First-principles data

r2SCAN+rVV10 predicts that Y2CuInTe4 [Cmcm] has a ratio of bulk modulus to shear modulus of 1.99, a longitudinal wave velocity of 3.42 km s⁻¹, a transverse sound velocity of 1.88 km s⁻¹, an average acoustic velocity of 2.09 km s⁻¹, a Debye temperature TD of 200 K and a κL,min of 0.41 W/mK.
DFT (r2SCAN) predicts that Ca2Ir3PtGe4 [P-4m2] (remark: metallic, and in good metals electrons carry most of the heat) has a ratio of bulk modulus to shear modulus of 3.79, a longitudinal wave velocity of 4.30 km s⁻¹, a transverse sound velocity of 1.90 km s⁻¹, an average acoustic velocity of 2.14 km s⁻¹, a Debye temperature TD of 243 K and a κL,min of 0.65 W/mK.
DFT (r2SCAN) predicts that KNdP4O12 [C2/c] has a ratio of bulk modulus to shear modulus of 1.15, a longitudinal wave velocity of 4.48 km s⁻¹, a transverse sound velocity of 2.85 km s⁻¹, an average acoustic velocity of 3.13 km s⁻¹, a Debye temperature TD of 390 K and a κL,min of 0.99 W/mK.
DFT (r2SCAN) predicts that W3MnIr4 [I4/mmm] (remark: metallic, and in good metals electrons carry most of the heat) has a ratio of bulk modulus to shear modulus of 1.82, a longitudinal wave velocity of 5.31 km s⁻¹, a transverse sound velocity of 2.99 km s⁻¹, an average acoustic velocity of 3.33 km s⁻¹, a Debye temperature TD of 406 K and a κL,min of 1.1 W/mK.
DFT (r2SCAN) gives DyAlO3 perovskite a ratio of bulk modulus to shear modulus of 1.68, a longitudinal wave velocity of 7.01 km s⁻¹, a transverse sound velocity of 4.04 km s⁻¹, an average acoustic velocity of 4.48 km s⁻¹, a Debye temperature TD of 617 K and a κL,min of 1.8 W/mK.
DFT (r2SCAN) predicts that K2TiSi6O15 [P-1] has a ratio of bulk modulus to shear modulus of 1.71, a longitudinal wave velocity of 6.76 km s⁻¹, a transverse sound velocity of 3.87 km s⁻¹, an average acoustic velocity of 4.30 km s⁻¹, a Debye temperature TD of 541 K and a κL,min of 1.4 W/mK.
DFT (r2SCAN) gives Co4GaAl3 [Pmmm] (remark: metallic, and in good metals electrons carry most of the heat) a ratio of bulk modulus to shear modulus of 1.39, a longitudinal wave velocity of 7.00 km s⁻¹, a transverse sound velocity of 4.24 km s⁻¹, an average acoustic velocity of 4.69 km s⁻¹, a Debye temperature TD of 619 K and a κL,min of 1.7 W/mK.
DFT (r2SCAN) gives Ni4ZnAl [C2/m] (remark: metallic, and in good metals electrons carry most of the heat) a ratio of bulk modulus to shear modulus of 2.87, a longitudinal wave velocity of 5.84 km s⁻¹, a transverse sound velocity of 2.85 km s⁻¹, an average acoustic velocity of 3.20 km s⁻¹, a Debye temperature TD of 426 K and a κL,min of 1.3 W/mK.
r2SCAN+U gives ZrVSi2O7 [C2] a ratio of bulk modulus to shear modulus of 2.15, a longitudinal wave velocity of 8.01 km s⁻¹, a transverse sound velocity of 4.29 km s⁻¹, an average acoustic velocity of 4.79 km s⁻¹, a Debye temperature TD of 628 K and a κL,min of 1.8 W/mK.
r2SCAN+U gives MgNiTi2O6 [R3] a ratio of bulk modulus to shear modulus of 2.02, a longitudinal wave velocity of 8.39 km s⁻¹, a transverse sound velocity of 4.58 km s⁻¹, an average acoustic velocity of 5.11 km s⁻¹, a Debye temperature TD of 701 K and a κL,min of 2.1 W/mK.
DFT (r2SCAN) predicts that TiRuRh6 [P4/mmm] (remark: metallic, and in good metals electrons carry most of the heat) has a ratio of bulk modulus to shear modulus of 1.75, a longitudinal wave velocity of 6.41 km s⁻¹, a transverse sound velocity of 3.65 km s⁻¹, an average acoustic velocity of 4.06 km s⁻¹, a Debye temperature TD of 503 K and a κL,min of 1.3 W/mK.
DFT (r2SCAN) gives Ca2Al5 [C2/m] (remark: metallic, and in good metals electrons carry most of the heat) a ratio of bulk modulus to shear modulus of 1.43, a longitudinal wave velocity of 6.76 km s⁻¹, a transverse sound velocity of 4.06 km s⁻¹, an average acoustic velocity of 4.49 km s⁻¹, a Debye temperature TD of 480 K and a κL,min of 1.1 W/mK.
DFT (r2SCAN) gives Nb5Al4 [P63/mcm] (remark: metallic, and in good metals electrons carry most of the heat) a ratio of bulk modulus to shear modulus of 2.08, a longitudinal wave velocity of 6.44 km s⁻¹, a transverse sound velocity of 3.48 km s⁻¹, an average acoustic velocity of 3.89 km s⁻¹, a Debye temperature TD of 451 K and a κL,min of 1.1 W/mK.
DFT (r2SCAN) gives Mg2Pd3Ag [P4/mmm] (remark: metallic, and in good metals electrons carry most of the heat) a ratio of bulk modulus to shear modulus of 3.29, a longitudinal wave velocity of 4.40 km s⁻¹, a transverse sound velocity of 2.04 km s⁻¹, an average acoustic velocity of 2.30 km s⁻¹, a Debye temperature TD of 274 K and a κL,min of 0.75 W/mK.
DFT (r2SCAN) gives Pd7Pt3 [C2/m] (remark: metallic, and in good metals electrons carry most of the heat) a ratio of bulk modulus to shear modulus of 3.49, a longitudinal wave velocity of 4.40 km s⁻¹, a transverse sound velocity of 2.00 km s⁻¹, an average acoustic velocity of 2.26 km s⁻¹, a Debye temperature TD of 272 K and a κL,min of 0.77 W/mK.
DFT (r2SCAN) predicts that LaMg2GaGe [I4mm] (remark: metallic, and in good metals electrons carry most of the heat) has a ratio of bulk modulus to shear modulus of 1.48, a longitudinal wave velocity of 4.92 km s⁻¹, a transverse sound velocity of 2.93 km s⁻¹, an average acoustic velocity of 3.24 km s⁻¹, a Debye temperature TD of 342 K and a κL,min of 0.75 W/mK.